First-principles data

amorphous Zr₀.₆₃Y₀.₃₇O₁.₈₁ by DFT (r2SCAN) (remark: a learned potential made the glass) → static dielectric constant 23.109
amorphous Si90B10 oxide by r2SCAN+rVV10 (remark: a learned potential made the glass; this method failed its lab check; its conductivities tend to be low) → Allen-Feldman thermal conductivity (600 K) 1.05 W/(m K)
amorphous Si73Al27 oxide by r2SCAN+rVV10 (remark: a learned potential made the glass; this method failed its lab check; its conductivities tend to be low) → Allen-Feldman thermal conductivity (600 K) 1.16 W/(m K)
amorphous Hf₀.₅₇Sc₀.₄₃O₁.₇₈ by r2SCAN+rVV10 (remark: a learned potential made the glass) → electronic dielectric constant 4.43, static dielectric constant 20.9
amorphous Si₀.₆₅B₀.₃₅O₁.₈₂ by DFT (r2SCAN) (remark: a learned potential made the glass) → static dielectric constant 3.546
amorphous silicon yttrium aluminum oxynitride (Y/(Si+Y+Al) = 0.21, Al/(Si+Y+Al) = 0.07, N/(N+O) = 0.5) by r2SCAN+rVV10 (remark: a learned potential made the glass; this method failed its lab check; its conductivities tend to be low) → Allen-Feldman thermal conductivity (100 K) 0.412 W/(m K), Allen-Feldman thermal conductivity (150 K) 0.618 W/(m K), Allen-Feldman thermal conductivity (200 K) 0.772 W/(m K), Allen-Feldman thermal conductivity (250 K) 0.887 W/(m K), Allen-Feldman thermal conductivity (400 K) 1.09 W/(m K), Allen-Feldman thermal conductivity (500 K) 1.16 W/(m K)
amorphous Si₀.₆₄Ba₀.₃₆O₁.₆₄ by r2SCAN+rVV10 (remark: a learned potential made the glass) → harmonic heat capacity (500 K) 0.583 J/(g K), harmonic heat capacity (600 K) 0.613 J/(g K)
amorphous lanthanum hafnium barium oxynitride (Hf/(La+Hf+Ba) = 0.26, Ba/(La+Hf+Ba) = 0.25, N/(N+O) = 0.13) by r2SCAN+rVV10 (remark: a learned potential made the glass) → mean Born charge (Ba) 2.75 e, mean Born charge (Hf) 4.22 e, mean Born charge (La) 4.01 e, mean Born charge (N) -3.06 e, mean Born charge (O) -2.59 e
amorphous Ge₀.₃₂As₀.₁₄Se₀.₅₄ by r2SCAN with HSE06's shift (remark: a learned potential made the glass; this method failed a lab check: Tauc gap, between like materials) → calculated Tauc gap 1.407 eV
amorphous Ta₀.₅Ti₀.₄₂Nb₀.₀₈O₂.₂₉ by r2SCAN+rVV10 (remark: a learned potential made the glass) → harmonic heat capacity (500 K) 0.465 J/(g K), harmonic heat capacity (600 K) 0.483 J/(g K)
amorphous In₀.₇₆Sn₀.₁₇Hf₀.₀₇O₁.₆₂ by r2SCAN+rVV10 (remark: a learned potential made the glass) → density 6.965 g/cm³, Young's modulus 107.386 GPa, mean coordination of the cations 5.717, mean bond length 2.139 Å, formation energy -1.928 eV/atom
amorphous InGaOx (In:Ga = 70:30) by r2SCAN+rVV10 (remark: a learned potential made the glass) → harmonic heat capacity (100 K) 0.174 J/(g K), harmonic heat capacity (150 K) 0.253 J/(g K), harmonic heat capacity (200 K) 0.313 J/(g K), harmonic heat capacity (250 K) 0.357 J/(g K), harmonic heat capacity (300 K) 0.388 J/(g K), harmonic heat capacity (400 K) 0.428 J/(g K)